When a Si atom occupying an Al lattice site neighboring a N vacancy in wurtzite aluminium nitride [P6$_{3}$mc, No. 186] (charge +1, spin 1/2, about Cs symmetry, nucleus: N with 4 Al at 1.88 to 1.90 Å, 4.88 Å from the atom with the most spin, mean of 2 alike) is calculated with HSE06 hybrid DFT, the p-orbital spin population in the atom's PAW sphere is 0.024 electrons.
We ran DFT (PBEsol) on an SnS-type monolayer of Si2STe (Si and S above, Si and Te below) (uniform polarization reversal at fixed lattice) (remark: not checked against measurements; the gap closes away from the polar form, so it's sensitive to the k-mesh) and found that its FE switching barrier height is 145.03 meV per 4-atom cell.
When a Hf atom occupying an Y lattice site neighboring a N atom occupying an O lattice site in cubic yttrium sesquioxide [Ia$\bar{3}$, No. 206] (charge -1, spin 1/2, on the Y site with 6 O at a mean 2.28 Å, about C1 symmetry, nucleus: Y with 6 O at 2.25 to 2.38 Å, 3.8 Å from the atom with the most spin) is calculated with r²SCAN on HSE06 geometries (remark: hardly checked against measurements for such a metal; the orbital term is left out, and may be large; the isotropic part lacks core polarization), the isotropic part of the ⁸⁹Y hyperfine tensor is -19.2 MHz and the axial component b of the ⁸⁹Y hyperfine tensor (where A∥ = a + 2b) is -2.73 MHz.
When an O atom (bonded to 1 In and 2 Ga; 3.73 Å from the defect) at interstitial H (charge +1; as a hydroxyl; nearest metals Ga at 2.5 Å, In at 2.7 Å, Zn at 2.7 Å, Zn at 2.7 Å and Zn at 2.9 Å) in amorphous In-Ga-Zn-O (In:Ga:Zn = 1:1:2) is calculated with r2SCAN meta-GGA (remark: such values missed their lab check; a learned potential made the glass), the ¹⁷O C_Q is 4.79 MHz and the electric field gradient asymmetry parameter is 0.83.
We ran DFT (PBEsol) on the polar Pca2₁ phase of HfO$_{2}$ with 6.25 cat.% Sc and compensating vacancies on 1.56% of O sites (+1% biaxially strained (111) film, disorder represented by a single Hf$_{30}$Sc$_{2}$O$_{63}$ SQS, concerted polarization flip, polar and spacer layers exchanging roles) (remark: the same calculation in r2SCAN+rVV10 missed its lab check; another path to the same state is lower; real films switch at far lower fields) and found that its E$_{c}$,int from the path's maximum slope, forward direction is 17.0 MV/cm and its backward intrinsic coercive field (maximum-slope estimate from the switching path) is 15.6 MV/cm.
We ran DD-r²SCAN on an Al atom occupying a Si lattice site neighboring an O vacancy in zircon-type hafnium(IV) silicate (energetically preferred configuration in each charge state) (remark: not checked against measurements) and found that its relaxation volume (charge state +1, electron reservoir at the VBM) is 3.2 Å³, its V$_{rel}$ (q = +1, E$_{F}$ = CBM) is 7.1 Å³, its linear strain dependence of the formation energy under in-plane biaxial tension on (001), defect charge +1, Fermi level pinned at the valence band edge is -52 meV/%, its strain derivative of the defect formation energy for uniaxial stress along [100] (tensile strain positive), charge state +1, E$_{F}$ at the VBM, minimum over defect orientations is -98 meV/% and its strain coefficient of the formation energy (tension positive) for uniaxial loading along [100] with free lateral relaxation, most positive over orientations, charge +1, Fermi level at E$_{V}$ is 49 meV/%.
We ran PBEsol on HSE06 geometries on a Lu atom occupying a Hf lattice site neighboring a Ti atom occupying a Hf lattice site in monoclinic hafnium(IV) oxide (charge 0, spin 1/2, about C1 symmetry, nucleus: O with 1 Ti at 2.08 Å and 2 Hf at 2.23 to 2.27 Å, with the most spin) and found that its ¹⁷O Fermi contact term is -21.0 MHz, its axial component of the ¹⁷O hyperfine tensor, (A∥ − A$_{iso}$)/2 is -74.0 MHz, its C$_{Q}$(¹⁷O) is -7.15 MHz and its spin-up minus spin-down electron count in the atom's Voronoi cell is 0.508 electrons.
When ZrF$_{2}$ adsorbed on Si-terminated ZrSi$_{2}$(021) (c < a < b) is calculated with RPBE//rev-vdW-DF2 (remark: the same calculation in rev-vdW-DF2 missed its lab check), the energy of formation from Zr(s), HF(g) and H$_{2}$(g) is -4.08 eV.
When an O atom (bonded to 1 Ga and 3 Zn; 2.80 Å from the defect) at an O vacancy holding one H (charge -1; as H on metal; the missing O was bonded to 2 Ga and 1 Zn; nearest metals Ga at 1.6 Å, Zn at 2.0 Å, Ga at 2.9 Å, Zn at 3.0 Å and Zn at 3.3 Å) in amorphous Ga-Zn mixed oxide with a molar Ga-to-Zn ratio of 1:5 is calculated with r2SCAN meta-GGA (remark: not checked against measurements; a learned potential made the glass; metals trap two of the electrons, and in HSE06 such forms are almost never as stable as charge +1; without the cell's charged background, about 0.2 eV higher per unit of positive charge; with the core hole its sign may differ), the O 1s binding energy shift in the initial-state approximation, relative to the O mean in the pristine film is 0.52 eV and the initial-state contribution to the O 1s binding energy shift, referenced to the same atom with no defect present is 0.10 eV.
When subsurface O_i beneath Al/Rh-terminated RhAl(110) (areal oxygen concentration 1.3 nm⁻², lowest-energy configuration with the atom 2.15–4.3 Å below the surface) is calculated with rev-vdW-DF2, the frequency ν of the softest of the three localized O modes with the host held fixed is 377 cm⁻¹, the vibrational wavenumber of O in the frozen host (intermediate mode of three) is 524 cm⁻¹ and the vibrational wavenumber of O in the frozen host (highest of its three modes) is 605 cm⁻¹.
When bilayer ZnCl$_{2}$ on PtS$_{2}$ (CdI$_{2}$-type, parallel, AbC BcA) (bottom-up stacking notation, uppercase anions, strained into a commensurate 1×1 cell) is calculated with HSE06-D3(BJ) on r²SCAN+rVV10 geometries (remark: not checked against measurements; sensitive to the layer spacing, which this method didn't relax), the relative stacking energy (AbC AbC taken as zero) is 2.76 meV per unit cell.
We ran DD-r²SCAN on a Cu atom occupying a Ti lattice site in rutile (titanium(IV) oxide) (spin-polarized, total moment 3 μB at charge state 0 and 2 μB at charge state -1) (remark: the same atoms are lower as another defect; depends on the cell's size; the host also self-traps holes; such values missed their lab check) and found that its vertical optical transition energy for hole ionization at q = 0 is 1.65 eV.
When the reaction Ir(hfac)(CO)$_{2}$* → Ir(hfac)(CO)* + CO* on Ir(211) precovered with 7.7 O per nm² (1.82 nm² cell, hfac: hexafluoroacetylacetonate) is calculated with rev-vdW-DF2 (remark: this method missed its lab check on clean surfaces' barriers; the barrier may be far too high, as the path may not begin at the reactant's lowest pose; it binds differently on the clean surface), the transition-state destabilisation relative to the clean surface, both energies referenced to the gas (positive = less stable) is 3.51 eV.
We ran r²SCAN+rVV10 on RuCp2 adsorbed on GaAs(110), with one OH on each top Ga and one H on each top As (0.74 intact molecules per nm²) (remark: not checked against measurements; the surface is metastable, as it has a lower form) and found that its energy of adsorption, negative when adsorption is favorable is -0.66 eV.
When Ir in an interstitial position in 4H-carborundum [P6$_{3}$mc, No. 186] (4H polytype, charge +2, spin 1/2, about Cs symmetry, nucleus: Si with 4 C at 1.86 to 1.88 Å, 4.03 Å from the atom with the most spin) is calculated with r²SCAN on HSE06 geometries (remark: this charge is never the stable one; sensitive to the k-mesh; the isotropic part lacks core polarization), the Si-29 contact hyperfine constant is -78.6 MHz and the ²⁹Si anisotropic HFCC A$_{aniso}$ (A∥ = A$_{iso}$ + 2A_aniso) is -8.18 MHz.
When strontium and tantalum co-doped tetragonal-phase HfO$_{2}$ (P42/nmc), at 6.25% and 12.5% of cation sites, respectively (cell and ions relaxed to zero stress, single Hf$_{26}$Ta$_{4}$Sr$_{2}$O$_{64}$ SQS cell) is calculated with r²SCAN+rVV10 (remark: the tetragonal cell is distorted, and is tetragonal only on average), the effective CN of O is 3.3 and the d$_{mean}$(O), bond length is 2.127 Å.